Simulation summary

Q: What does SevenNet-l3i5 (machine-learned potential) give for CaV2O6 (C2/m) (uniaxially strained by -1% along [001])?
A: The energy relative to the unstrained cell is 0.255 meV/atom and the uniaxial stress, positive in tension is -0.513 GPa.

Task: estimate the PBE result for ordered W0.5Mo0.5O3 (Amm2) (+3.6% [100]/[010] shear strain).
Answer: energy relative to the unstrained cell 3.429 meV/atom and shear stress 2.097 GPa

Q: What does GFN1-xTB (tight binding) give for a 2D sheet of ordered W0.5Mo0.5S2 (both in-plane lattice constants changed by +2.25%)?
A: The energy relative to the unstrained cell is 11.28 meV/atom and the mean in-plane stress, positive in tension is 2.540 N/m.

Q: What does PBE give for Si4GeC3 (Cm) (uniaxially strained by -0.75% along [010]) (remark: doubtful)?
A: The energy relative to the unstrained cell is 0.629 meV/atom.

Task: estimate the MACE-MPA-0 (machine-learned potential) result for AgIn (P-6m2) (under biaxial strain of -2% in the (11-20) plane).
Answer: energy relative to the unstrained cell 3.281 meV/atom and mean in-plane stress, positive in tension -1.207 GPa

Q: What does PET-OMat-S (machine-learned potential) give for half-Heusler DyPtBi (under biaxial strain of -0.5% in the (001) plane)?
A: The energy relative to the unstrained cell is 0.593 meV/atom and the mean in-plane stress, positive in tension is -0.748 GPa.

Task: estimate the PBEsol result for zinc blende Si0.5Ge0.5 (under biaxial strain of +1.6% in the (001) plane).
Answer: energy relative to the unstrained cell 4.814 meV/atom and mean in-plane stress, positive in tension 2.287 GPa

Task: estimate the MACE-MPA-0 (machine-learned potential) result for 27R-SiC (R3m) (under biaxial strain of -2.4% in the (0001) plane).
Answer: energy relative to the unstrained cell 22.46 meV/atom and mean in-plane stress, positive in tension -14.74 GPa

Q: What does PET-OMat-S (machine-learned potential) give for CdZnS2 (P3m1) (-4.5% biaxial strain in the (0001) plane)?
A: The energy relative to the unstrained cell is 32.91 meV/atom and the mean in-plane stress, positive in tension is -5.314 GPa.

Task: estimate the PBE+D3(BJ) result for AgO4I (I-42m) (+2% biaxial strain in the (001) plane, other dimensions held).
Answer: energy relative to the unstrained cell 2.865 meV/atom and mean in-plane stress, positive in tension 1.721 GPa

Q: What does PBE+D3(BJ) give for ordered chalcopyrite ZnSnP2 (+3% [001] uniaxial strain, lateral dimensions fixed)?
A: The energy relative to the unstrained cell is 6.788 meV/atom and the uniaxial stress, positive in tension is 3.020 GPa.

Task: estimate the MACE-MPA-0 (machine-learned potential) result for InGa3Al2N6 (P-4m2) (under biaxial strain of -1.5% in the (001) plane).
Answer: energy relative to the unstrained cell 3.604 meV/atom and mean in-plane stress, positive in tension -3.265 GPa

Q: What does PBE give for Zr2Fe2AsI (R3m) (+1.2% [1-100]/[0001] shear strain)?
A: The energy relative to the unstrained cell is 0.631 meV/atom and the shear stress is 0.950 GPa.

Task: estimate the MEAM (force field) result for delta-TiN (uniaxially strained by +0.5% along [110]).
Answer: energy relative to the unstrained cell 0.361 meV/atom and uniaxial stress, positive in tension 2.417 GPa

Q: What does PET-MAD-S 1.6 (machine-learned potential) give for alpha-CsCl (under biaxial strain of -0.75% in the (111) plane)?
A: The energy relative to the unstrained cell is 0.642 meV/atom and the mean in-plane stress, positive in tension is -0.355 GPa.

Task: estimate the PBE+D3(BJ) result for BiInSb2Te6 (Cm) (uniaxially strained by +1% along [010]).
Answer: energy relative to the unstrained cell 0.439 meV/atom and uniaxial stress, positive in tension 0.466 GPa